Cs2PtTe [#164]
functional: r²SCAN+rVV10
V/N: 41 Å³/atom

LuScS3 [#161]
functional: r²SCAN+rVV10
V/N: 22 Å³/atom